DFT results

At the r²SCAN+D3(BJ) level, ZrNbMo2S8 (P-6m2) shows a mean atomic volume of 19.3 Å³ per atom.